Calculated properties

crystal; symmetry; system; functional; remark; result
HfTi₂Ge₂; P4/mbm; -; DFT-r2SCAN; -; density of states within about 0.4 eV of the Fermi level 0.684 states/eV per atom
Mg₂YAu₂ (100); I4/mmm; 4.0 Å film; DFT-PBEsol; -; work function 3.71 eV
RbLiSnF₆; P312; neutral F monovacancy, 27-atom cell, from the pure elements; DFT-r2SCAN; -; formation energy 4.95 eV
Na2AgTlF6; R3; neutral Tl vacancy, 40-atom cell; SCAN; doubtful; computed widest gap near the Fermi level 1.072 eV
SrMg₅In₂; Immm; Al atom occupying an In lattice site, 1 in 6; optB86b-vdW; doubtful: it includes the strain energy of another functional's geometry; substitution energy 0.36 eV
Li₂TlAlSe₄; I4̄; neutral Li monovacancy (site 1 of 2), 32-atom cell; DFT-r2SCAN; -; "net spin moment of the cell 1 μB; largest spin moment on one atom 0.131 μB"
Y₂Fe₃Al (101̄0); P6₃/mmc; 4.5 Å film; DFT-r2SCAN; -; work function 2.79 eV
LaTi₁₄Se₁₂; Cm; -; optB88-vdW; -; density of states within about 0.4 eV of the Fermi level 0.835 states/eV per atom
cadmium pyroborate (Cd₂B₂O₅); P1̄; Hg atom occupying a B lattice site (site 1 of 2), 1 in 8; DFT-PBEsol; -; substitution energy 7.43 eV
AuAg₄ (110); I4/m; 13.6 Å film; DFT-HSE06; doubtful; density of states within about 0.2 eV of the Fermi level 0.239 states/eV per atom
ScPd₃Au₃ (0001); R3̄; 9.3 Å film; DFT-r2SCAN; -; density of states within about 0.2 eV of the Fermi level 0.400 states/eV per atom
AsSBr; P21/m; sheet, 1 layer; HSE06+D3; -; ionization potential 6.74 eV
ordered Hg₀.₆Zn₀.₄Se₀.₂Te₀.₈ (010); Imm2; 4.4 Å film; DFT (LDA); -; electron affinity 3.96 eV
AgSO4; I-4; (100) surface, 11.7 Å film; HSEsol; -; density of states within about 0.2 eV of the Fermi level 0.418 states/eV per atom
CrFeCoGa; F-43m; -; DFT-PBEsol; -; lowest optical phonon at the zone centre (negative if imaginary) 222.9 cm⁻¹
FrNa2P; Pmmn; (100) surface, 5.0 Å film; r²SCAN+D4; -; electron affinity 1.87 eV
Zr₂Ta₂NbFe; C2/m; -; DFT-HSE06; doubtful: it includes the strain energy of another functional's geometry; formation energy 0.11 eV/atom
La₄RuCu₃; Pmm2; -; PET-OMAD-S (machine-learned potential); doubtful: it relaxed to a cell whose proportions differ from the given one's by over 8%; "shear modulus (Hill average) 24.67 GPa; Young's modulus (Hill average) 65.00 GPa; Poisson's ratio (Hill average) 0.317; longitudinal speed of sound in a polycrystal 3.491 km/s; transverse speed of sound in a polycrystal 1.806 km/s; elastic Debye temperature 210.9 K"
Co₃PtAl₄; Im3̄m; -; DFT-r2SCAN; -; bulk modulus 180 GPa
Au₂Sn₃ (101̄1); R3̄c; 5.9 Å film; DFT-HSE06; -; computed band gap 0.00 eV
YScTa₂Ir₄Sb₂P₂; Pm; -; DFT-HSE06; -; volume 19.2 Å³/atom
Np4SO3; Pm-3m; -; DFT-r2SCAN; -; largest spin moment on one atom 3.845 μB
Nb₂Al₃; C2/m; -; DFT (LDA); -; density of states within about 0.2 eV of the Fermi level 0.498 states/eV per atom
Sc₃Hf₅N₈; R3̄m; neutral Hf monovacancy (site 2 of 3), 32-atom cell, from the pure elements; DFT (LDA); doubtful: it includes the strain energy of another functional's geometry; formation energy 4.13 eV
In2Al3As3Sb2; Imm2; neutral Sb vacancy (next to 4 In), 50-atom cell; DFT-HSE06; -; "computed widest gap near the Fermi level 1.157 eV; computed gap between filled and empty levels 0.000 eV"
Bi₂Sb₂Ga₂Te₉; -; Ge atom occupying a Sb lattice site in a sheet, 1 in 4; DFT-HSE06; -; substitution energy 0.88 eV
Mg₂Zn₄SeTe₅; P3m1; neutral Zn-on-Te antisite defect (site 5 of 5), 36-atom cell; DFT-r2SCAN; doubtful; net spin moment of the cell 2 μB
Ba2Y2Ge2O; I4/mmm; -; DFT-r2SCAN; -; computed band gap 0.00 eV
Ru₃Ir₂NiAl₂ (110); P4/mmm; 7.7 Å film; r²SCAN+rVV10; -; work function 5.13 eV
CsVSSe₂ (100); P1̄; 10.9 Å film; SOGGA; doubtful: the gap is so narrow that the bands may be crossed or inverted; computed band gap 0.04 eV
PdNi₇; P4/mmm; -; BEEF-vdW; -; "density of states within about 0.4 eV of the Fermi level 1.454 states/eV per atom; spin polarisation near the Fermi level -67.12 %; largest spin moment on one atom 0.664 μB"
TlCdF₂Br; P4mm; -; DFT (LDA); doubtful: it includes the strain energy of another functional's geometry; formation energy -1.72 eV/atom